DFT results

O vacancy that has trapped two H in amorphous Ga–Zn oxide of composition Ga:Zn = 1:5
functional: DD-PBE0
remark: a learned potential made the glass; not checked against measurements
standard deviation over sites of the reaction energy per H for filling the vacancy from H2 gas, charge state 0 empty and 0 filled, Fermi level at the CBM: 0.24 eV
standard deviation over sites of the reaction energy per H for filling the vacancy from H2 gas, charge state +2 empty and 0 filled, Fermi level at the CBM: 0.34 eV

V_O filled by one H in amorphous In-Sn-O, In:Sn = 9:1
functional: r2SCAN
remark: a learned potential made the glass; not checked against measurements
standard deviation over sites of the reaction energy per H for filling the vacancy from H2 gas, charge state 0 empty and +1 filled, Fermi level at the CBM: 0.32 eV
standard deviation over sites of the reaction energy per H for filling the vacancy from H2 gas, charge state +2 empty and +1 filled, Fermi level at the CBM: 0.41 eV